Ba3Au2 [R-3m, no. 166], recoil-free γ-ray resonance absorption by gold-197 | r2SCAN+rVV10 | nuclear quadrupole splitting of Au 0.14 mm/s | EFG Vzz (Au) 1.36 ×10²¹ V/m² | Au quadrupolar asymmetry parameter ηQ 0.00
AuSO4 [Pbca, no. 61], recoil-free γ-ray resonance absorption by gold-197 | r2SCAN+rVV10 | nuclear quadrupole splitting of Au 0.69 mm/s | EFG Vzz (Au) 6.30 ×10²¹ V/m² | Au quadrupolar asymmetry parameter ηQ 0.42
AgAuCr2Se4 [P-6m2, no. 187], recoil-free γ-ray resonance absorption by gold-197 | DFT-r2SCAN | nuclear quadrupole splitting of Au -4.41 mm/s | EFG Vzz (Au) -41.6 ×10²¹ V/m² | Au quadrupolar asymmetry parameter ηQ 0.00
TiRh2Ir [P4/mmm, no. 123], recoil-free γ-ray resonance absorption by iridium-193 | DFT-r2SCAN | nuclear quadrupole splitting of Ir -1.18 mm/s | EFG Vzz (Ir) -7.63 ×10²¹ V/m² | Ir quadrupolar asymmetry parameter ηQ 0.00
Sr2AuAs [Amm2, no. 38], recoil-free γ-ray resonance absorption by gold-197 | r2SCAN+rVV10 | nuclear quadrupole splitting of Au 4.22 mm/s | EFG Vzz (Au) 39.4 ×10²¹ V/m² | Au quadrupolar asymmetry parameter ηQ 0.23
YbRuIrGe2 [I-4m2], 193Ir Mössbauer spectrum | DFT-r2SCAN | nuclear quadrupole splitting of Ir 1.85 mm/s | EFG Vzz (Ir) 12.0 ×10²¹ V/m² | Ir quadrupolar asymmetry parameter ηQ 0.00
ScPt2Au [I4/mmm, no. 139], recoil-free γ-ray resonance absorption by gold-197 | DFT-r2SCAN | nuclear quadrupole splitting of Au -2.60 mm/s | EFG Vzz (Au) -24.5 ×10²¹ V/m² | Au quadrupolar asymmetry parameter ηQ 0.00
MnPd3Au2 [Cmmm, no. 65], recoil-free γ-ray resonance absorption by gold-197 | DFT-r2SCAN | nuclear quadrupole splitting of Au -0.60 mm/s | EFG Vzz (Au) -5.38 ×10²¹ V/m² | Au quadrupolar asymmetry parameter ηQ 0.53
Y4AuInO [Cmcm], 197Au Mössbauer spectrum | DFT-r2SCAN | nuclear quadrupole splitting of Au 5.04 mm/s | EFG Vzz (Au) 47.5 ×10²¹ V/m² | Au quadrupolar asymmetry parameter ηQ 0.05
NiCu2Au [P4/mmm], 197Au Mössbauer spectrum | DFT-r2SCAN | nuclear quadrupole splitting of Au 0.12 mm/s | EFG Vzz (Au) 1.17 ×10²¹ V/m² | Au quadrupolar asymmetry parameter ηQ 0.00
La2ZrTiIr2 [Ibam, no. 72], recoil-free γ-ray resonance absorption by iridium-193 | DFT-r2SCAN | nuclear quadrupole splitting of Ir 1.92 mm/s | EFG Vzz (Ir) 11.6 ×10²¹ V/m² | Ir quadrupolar asymmetry parameter ηQ 0.69
Pd3AuSb6Te2 [R-3, no. 148], recoil-free γ-ray resonance absorption by gold-197 | DFT-r2SCAN | nuclear quadrupole splitting of Au -0.25 mm/s | EFG Vzz (Au) -2.38 ×10²¹ V/m² | Au quadrupolar asymmetry parameter ηQ 0.00
KNa2IrCl6 [R3, no. 146], recoil-free γ-ray resonance absorption by iridium-193 | r2SCAN+rVV10 | nuclear quadrupole splitting of Ir 0.07 mm/s | EFG Vzz (Ir) 0.45 ×10²¹ V/m² | Ir quadrupolar asymmetry parameter ηQ 0.00
ZnMnIrO6 [P-31c], 193Ir Mössbauer spectrum | DFT-r2SCAN | nuclear quadrupole splitting of Ir 1.00 mm/s | EFG Vzz (Ir) 6.18 ×10²¹ V/m² | Ir quadrupolar asymmetry parameter ηQ 0.55
SrAuAl4 [Cmcm, no. 63], recoil-free γ-ray resonance absorption by gold-197 | DFT-r2SCAN | nuclear quadrupole splitting of Au -0.42 mm/s | EFG Vzz (Au) -3.74 ×10²¹ V/m² | Au quadrupolar asymmetry parameter ηQ 0.63
LaPtAuGa2 [P4/nmm], 197Au Mössbauer spectrum | DFT-r2SCAN | nuclear quadrupole splitting of Au 0.09 mm/s | EFG Vzz (Au) 0.85 ×10²¹ V/m² | Au quadrupolar asymmetry parameter ηQ 0.00